Computed values

According to PET-MAD (a learned potential), the Ir Σ5(310) GB with interstitial S (site 1) and N substituting for Ir at the large-volume site in the 2× supercell has a segregation energy per defect of -1.19 eV and an excess volume of 0.885 Å.
At the HSE06 (on a learned potential's structure, mesh ang: 24) level, a Σ13(510) grain boundary in Mo with C in hole 1 and C for its tight atom shows a segregation energy per defect of -1.72 eV and a boundary energy of 0.0100 J/m².